DFT results

## glassy Ge-Te-S-Sn (23 at.% Te, 17 at.% S and 10 at.% Sn, balance Ge)
r²SCAN+rVV10 results
remark: a learned potential made the glass
phonon heat capacity C_v(500 K) in the harmonic approximation: 0.295 J/g·K
phonon heat capacity C_v(600 K) in the harmonic approximation: 0.297 J/g·K

## glassy silicon lanthanum oxide (Si0.81La0.19O1.905)
r²SCAN+rVV10 results
remark: a learned potential made the glass
phonon heat capacity C_v(100 K) in the harmonic approximation: 0.225 J/g·K
phonon heat capacity C_v(150 K) in the harmonic approximation: 0.340 J/g·K
phonon heat capacity C_v(200 K) in the harmonic approximation: 0.433 J/g·K
phonon heat capacity C_v(250 K) in the harmonic approximation: 0.511 J/g·K
phonon heat capacity C_v(300 K) in the harmonic approximation: 0.575 J/g·K
phonon heat capacity C_v(400 K) in the harmonic approximation: 0.672 J/g·K

## glassy tin tungsten indium oxide (Sn0.75W0.15In0.1O2.1)
r²SCAN+rVV10 results
remark: a learned potential made the glass
phonon heat capacity C_v(100 K) in the harmonic approximation: 0.151 J/g·K
phonon heat capacity C_v(150 K) in the harmonic approximation: 0.224 J/g·K
phonon heat capacity C_v(200 K) in the harmonic approximation: 0.281 J/g·K
phonon heat capacity C_v(250 K) in the harmonic approximation: 0.325 J/g·K
phonon heat capacity C_v(300 K) in the harmonic approximation: 0.357 J/g·K
phonon heat capacity C_v(400 K) in the harmonic approximation: 0.399 J/g·K

## glassy selenium
r²SCAN+rVV10 results
remark: a learned potential made the glass
phonon heat capacity C_v(500 K) in the harmonic approximation: 0.311 J/g·K
phonon heat capacity C_v(600 K) in the harmonic approximation: 0.312 J/g·K

## glassy HfAlON (27.2 at.% Hf, 11.1 at.% Al, 43.2 at.% O and 18.5 at.% N)
r²SCAN+rVV10 results
remark: a learned potential made the glass
phonon heat capacity C_v(500 K) in the harmonic approximation: 0.358 J/g·K
phonon heat capacity C_v(600 K) in the harmonic approximation: 0.371 J/g·K

## glassy Se-S-Si-Te (28 at.% S, 18 at.% Si and 15 at.% Te, balance Se)
r²SCAN+rVV10 results
remark: a learned potential made the glass
phonon heat capacity C_v(500 K) in the harmonic approximation: 0.373 J/g·K
phonon heat capacity C_v(600 K) in the harmonic approximation: 0.378 J/g·K

## amorphous Al54La46 oxynitride with 5% N
r²SCAN+rVV10 results
remark: a learned potential made the glass
phonon heat capacity C_v(500 K) in the harmonic approximation: 0.531 J/g·K
phonon heat capacity C_v(600 K) in the harmonic approximation: 0.551 J/g·K

## glassy AlSiON (36 at.% Al, 4.9 at.% Si, 49.6 at.% O and 9.5 at.% N)
r²SCAN+rVV10 results
remark: a learned potential made the glass
phonon heat capacity C_v(500 K) in the harmonic approximation: 1.01 J/g·K
phonon heat capacity C_v(600 K) in the harmonic approximation: 1.06 J/g·K

## glassy tin indium tungsten oxide (Sn0.65In0.29W0.06O1.915)
r²SCAN+rVV10 results
remark: a learned potential made the glass
phonon heat capacity C_v(100 K) in the harmonic approximation: 0.156 J/g·K
phonon heat capacity C_v(150 K) in the harmonic approximation: 0.230 J/g·K
phonon heat capacity C_v(200 K) in the harmonic approximation: 0.288 J/g·K
phonon heat capacity C_v(250 K) in the harmonic approximation: 0.331 J/g·K
phonon heat capacity C_v(300 K) in the harmonic approximation: 0.363 J/g·K
phonon heat capacity C_v(400 K) in the harmonic approximation: 0.404 J/g·K

## amorphous In70Sn25Ge5 oxide
r²SCAN+rVV10 results
remark: a learned potential made the glass
phonon heat capacity C_v(500 K) in the harmonic approximation: 0.426 J/g·K
phonon heat capacity C_v(600 K) in the harmonic approximation: 0.439 J/g·K

## glassy tin silicon gallium oxide (Sn0.53Si0.27Ga0.2O1.9)
r²SCAN+rVV10 results
remark: a learned potential made the glass
phonon heat capacity C_v(100 K) in the harmonic approximation: 0.178 J/g·K
phonon heat capacity C_v(150 K) in the harmonic approximation: 0.269 J/g·K
phonon heat capacity C_v(200 K) in the harmonic approximation: 0.342 J/g·K
phonon heat capacity C_v(250 K) in the harmonic approximation: 0.399 J/g·K
phonon heat capacity C_v(300 K) in the harmonic approximation: 0.443 J/g·K
phonon heat capacity C_v(400 K) in the harmonic approximation: 0.503 J/g·K

## amorphous Si75La25 oxynitride with 67% N
r²SCAN+rVV10 results
remark: a learned potential made the glass
phonon heat capacity C_v(500 K) in the harmonic approximation: 0.633 J/g·K
phonon heat capacity C_v(600 K) in the harmonic approximation: 0.671 J/g·K

## glassy Si0.289C0.578N0.133:H (17 at.% H, 2.018 g/cc)
r²SCAN+rVV10 results
remark: a learned potential made the glass
phonon heat capacity C_v(500 K) in the harmonic approximation: 1.19 J/g·K
phonon heat capacity C_v(600 K) in the harmonic approximation: 1.30 J/g·K

## glassy tin germanium zinc oxide (Sn0.5Ge0.3Zn0.2O1.8)
r²SCAN+rVV10 results
remark: a learned potential made the glass
phonon heat capacity C_v(100 K) in the harmonic approximation: 0.177 J/g·K
phonon heat capacity C_v(150 K) in the harmonic approximation: 0.264 J/g·K
phonon heat capacity C_v(200 K) in the harmonic approximation: 0.331 J/g·K
phonon heat capacity C_v(250 K) in the harmonic approximation: 0.383 J/g·K
phonon heat capacity C_v(300 K) in the harmonic approximation: 0.422 J/g·K
phonon heat capacity C_v(400 K) in the harmonic approximation: 0.472 J/g·K

## glassy B0.554N0.446:H (8 at.% H, 2.849 g/cc)
r²SCAN+rVV10 results
remark: a learned potential made the glass
phonon heat capacity C_v(100 K) in the harmonic approximation: 0.104 J/g·K
phonon heat capacity C_v(150 K) in the harmonic approximation: 0.261 J/g·K
phonon heat capacity C_v(200 K) in the harmonic approximation: 0.453 J/g·K
phonon heat capacity C_v(250 K) in the harmonic approximation: 0.652 J/g·K
phonon heat capacity C_v(300 K) in the harmonic approximation: 0.841 J/g·K
phonon heat capacity C_v(400 K) in the harmonic approximation: 1.16 J/g·K

## glassy Ge-Se-Te-In (27 at.% Se, 18 at.% Te and 11 at.% In, balance Ge)
r²SCAN+rVV10 results
remark: a learned potential made the glass
phonon heat capacity C_v(100 K) in the harmonic approximation: 0.207 J/g·K
phonon heat capacity C_v(150 K) in the harmonic approximation: 0.241 J/g·K
phonon heat capacity C_v(200 K) in the harmonic approximation: 0.257 J/g·K
phonon heat capacity C_v(250 K) in the harmonic approximation: 0.265 J/g·K
phonon heat capacity C_v(300 K) in the harmonic approximation: 0.269 J/g·K
phonon heat capacity C_v(400 K) in the harmonic approximation: 0.274 J/g·K

## glassy silicon boron oxide (Si0.57B0.43O1.785)
r²SCAN+rVV10 results
remark: a learned potential made the glass; the cells have voids
phonon heat capacity C_v(100 K) in the harmonic approximation: 0.293 J/g·K
phonon heat capacity C_v(150 K) in the harmonic approximation: 0.442 J/g·K
phonon heat capacity C_v(200 K) in the harmonic approximation: 0.572 J/g·K
phonon heat capacity C_v(250 K) in the harmonic approximation: 0.686 J/g·K
phonon heat capacity C_v(300 K) in the harmonic approximation: 0.784 J/g·K
phonon heat capacity C_v(400 K) in the harmonic approximation: 0.941 J/g·K

## glassy zinc indium germanium silicon oxide (Zn0.65In0.14Ge0.13Si0.08O1.28)
r²SCAN+rVV10 results
remark: a learned potential made the glass
phonon heat capacity C_v(500 K) in the harmonic approximation: 0.561 J/g·K
phonon heat capacity C_v(600 K) in the harmonic approximation: 0.579 J/g·K

## glassy Te-Se-Ge (43 at.% Se and 5 at.% Ge, balance Te)
r²SCAN+rVV10 results
remark: a learned potential made the glass
phonon heat capacity C_v(500 K) in the harmonic approximation: 0.237 J/g·K
phonon heat capacity C_v(600 K) in the harmonic approximation: 0.238 J/g·K

## glassy As-Te-Sb (33 at.% Te and 17 at.% Sb, balance As)
r²SCAN+rVV10 results
remark: a learned potential made the glass
phonon heat capacity C_v(100 K) in the harmonic approximation: 0.190 J/g·K
phonon heat capacity C_v(150 K) in the harmonic approximation: 0.218 J/g·K
phonon heat capacity C_v(200 K) in the harmonic approximation: 0.230 J/g·K
phonon heat capacity C_v(250 K) in the harmonic approximation: 0.236 J/g·K
phonon heat capacity C_v(300 K) in the harmonic approximation: 0.240 J/g·K
phonon heat capacity C_v(400 K) in the harmonic approximation: 0.244 J/g·K

## glassy niobium zirconium oxide (Nb0.61Zr0.39O2.305)
r²SCAN+rVV10 results
remark: a learned potential made the glass
phonon heat capacity C_v(100 K) in the harmonic approximation: 0.191 J/g·K
phonon heat capacity C_v(150 K) in the harmonic approximation: 0.294 J/g·K
phonon heat capacity C_v(200 K) in the harmonic approximation: 0.373 J/g·K
phonon heat capacity C_v(250 K) in the harmonic approximation: 0.432 J/g·K
phonon heat capacity C_v(300 K) in the harmonic approximation: 0.476 J/g·K
phonon heat capacity C_v(400 K) in the harmonic approximation: 0.532 J/g·K

## glassy zinc magnesium germanium oxide (Zn0.74Mg0.15Ge0.11O1.11)
r²SCAN+rVV10 results
remark: a learned potential made the glass
phonon heat capacity C_v(500 K) in the harmonic approximation: 0.612 J/g·K
phonon heat capacity C_v(600 K) in the harmonic approximation: 0.630 J/g·K

## glassy HfSrON (28.8 at.% Hf, 11.2 at.% Sr, 42.6 at.% O and 17.4 at.% N)
r²SCAN+rVV10 results
remark: a learned potential made the glass
phonon heat capacity C_v(100 K) in the harmonic approximation: 0.130 J/g·K
phonon heat capacity C_v(150 K) in the harmonic approximation: 0.184 J/g·K
phonon heat capacity C_v(200 K) in the harmonic approximation: 0.225 J/g·K
phonon heat capacity C_v(250 K) in the harmonic approximation: 0.255 J/g·K
phonon heat capacity C_v(300 K) in the harmonic approximation: 0.277 J/g·K
phonon heat capacity C_v(400 K) in the harmonic approximation: 0.305 J/g·K

## glassy titanium zirconium aluminum oxide (Ti0.56Zr0.35Al0.09O1.955)
r²SCAN+rVV10 results
remark: a learned potential made the glass
phonon heat capacity C_v(100 K) in the harmonic approximation: 0.207 J/g·K
phonon heat capacity C_v(150 K) in the harmonic approximation: 0.337 J/g·K
phonon heat capacity C_v(200 K) in the harmonic approximation: 0.442 J/g·K
phonon heat capacity C_v(250 K) in the harmonic approximation: 0.522 J/g·K
phonon heat capacity C_v(300 K) in the harmonic approximation: 0.581 J/g·K
phonon heat capacity C_v(400 K) in the harmonic approximation: 0.657 J/g·K

## glassy S-Sb-Ge (29 at.% Sb and 21 at.% Ge, balance S)
r²SCAN+rVV10 results
remark: a learned potential made the glass
phonon heat capacity C_v(100 K) in the harmonic approximation: 0.228 J/g·K
phonon heat capacity C_v(150 K) in the harmonic approximation: 0.285 J/g·K
phonon heat capacity C_v(200 K) in the harmonic approximation: 0.316 J/g·K
phonon heat capacity C_v(250 K) in the harmonic approximation: 0.334 J/g·K
phonon heat capacity C_v(300 K) in the harmonic approximation: 0.345 J/g·K
phonon heat capacity C_v(400 K) in the harmonic approximation: 0.357 J/g·K

## melt-quenched amorphous Fe-P-Si-Ni (18 at.% P, 10 at.% Si and 5 at.% Ni, balance Fe)
r²SCAN results
remark: a learned potential made the glass
phonon heat capacity C_v(500 K) in the harmonic approximation: 0.491 J/g·K
phonon heat capacity C_v(600 K) in the harmonic approximation: 0.497 J/g·K

## glassy Si0.877N0.123:H (27 at.% H, 2.388 g/cc)
r²SCAN+rVV10 results
remark: a learned potential made the glass
phonon heat capacity C_v(100 K) in the harmonic approximation: 0.297 J/g·K
phonon heat capacity C_v(150 K) in the harmonic approximation: 0.468 J/g·K
phonon heat capacity C_v(200 K) in the harmonic approximation: 0.611 J/g·K
phonon heat capacity C_v(250 K) in the harmonic approximation: 0.724 J/g·K
phonon heat capacity C_v(300 K) in the harmonic approximation: 0.811 J/g·K
phonon heat capacity C_v(400 K) in the harmonic approximation: 0.930 J/g·K

## glassy Se-Sb-S (31 at.% Sb and 13 at.% S, balance Se)
r²SCAN+rVV10 results
remark: a learned potential made the glass
phonon heat capacity C_v(100 K) in the harmonic approximation: 0.213 J/g·K
phonon heat capacity C_v(150 K) in the harmonic approximation: 0.247 J/g·K
phonon heat capacity C_v(200 K) in the harmonic approximation: 0.263 J/g·K
phonon heat capacity C_v(250 K) in the harmonic approximation: 0.272 J/g·K
phonon heat capacity C_v(300 K) in the harmonic approximation: 0.277 J/g·K
phonon heat capacity C_v(400 K) in the harmonic approximation: 0.282 J/g·K

## glassy tantalum aluminum oxide (Ta0.75Al0.25O2.25)
r²SCAN+rVV10 results
remark: a learned potential made the glass
phonon heat capacity C_v(100 K) in the harmonic approximation: 0.135 J/g·K
phonon heat capacity C_v(150 K) in the harmonic approximation: 0.201 J/g·K
phonon heat capacity C_v(200 K) in the harmonic approximation: 0.253 J/g·K
phonon heat capacity C_v(250 K) in the harmonic approximation: 0.294 J/g·K
phonon heat capacity C_v(300 K) in the harmonic approximation: 0.326 J/g·K
phonon heat capacity C_v(400 K) in the harmonic approximation: 0.368 J/g·K

## amorphous Zr65N35
r²SCAN results
remark: a learned potential made the glass; some cells are partly ordered
phonon heat capacity C_v(100 K) in the harmonic approximation: 0.174 J/g·K
phonon heat capacity C_v(150 K) in the harmonic approximation: 0.241 J/g·K
phonon heat capacity C_v(200 K) in the harmonic approximation: 0.284 J/g·K
phonon heat capacity C_v(250 K) in the harmonic approximation: 0.312 J/g·K
phonon heat capacity C_v(300 K) in the harmonic approximation: 0.331 J/g·K
phonon heat capacity C_v(400 K) in the harmonic approximation: 0.354 J/g·K

## glassy SiN1.222 (2.714 g/cc)
r²SCAN+rVV10 results
remark: a learned potential made the glass
phonon heat capacity C_v(100 K) in the harmonic approximation: 0.165 J/g·K
phonon heat capacity C_v(150 K) in the harmonic approximation: 0.324 J/g·K
phonon heat capacity C_v(200 K) in the harmonic approximation: 0.474 J/g·K
phonon heat capacity C_v(250 K) in the harmonic approximation: 0.603 J/g·K
phonon heat capacity C_v(300 K) in the harmonic approximation: 0.711 J/g·K
phonon heat capacity C_v(400 K) in the harmonic approximation: 0.868 J/g·K

## amorphous Al38Zr24Ta21Nb17 oxide
r²SCAN+rVV10 results
remark: a learned potential made the glass
phonon heat capacity C_v(500 K) in the harmonic approximation: 0.550 J/g·K
phonon heat capacity C_v(600 K) in the harmonic approximation: 0.573 J/g·K